Computed values

r2SCAN gives Si interstitial migration in AsB in F4̄3m, #216 (zinc-blende, doubly positive) (remark: In r2SCAN a form with the displaced host atom further from the guest, or the host further rearranged, lies up to 0.8 eV below the lowest compact form) a three-dimensional migration energy of 1.64 eV.

r2SCAN predicts that beta-As₃V₄ (1 0 1̄) (terminated by As over V and VAs) has a mean tensile surface stress (τ11 + τ22)/2 of 0.8 N/m.

HSE06 predicts that Cu₂MgS₃SeSi (1 1 1) in Cm, #8 (terminated by S over Si, S and Cu, from the bulk band edges) has an E_vac − E_CBM of 3.3 eV.

PBE0 gives a nearest-neighbor W_Hf–Si_Hf pair in baddeleyite-type HfO₂ (remark: some electrons of Si_Hf–W_Hf(-3) may be the host's own; some electrons of Si_Hf(-2) may be the host's own) a pairing energy (Si_Hf⁻² + W_Hf⁻¹ → (Si_Hf–W_Hf)⁻³, > 0 is attractive) of -0.48 eV.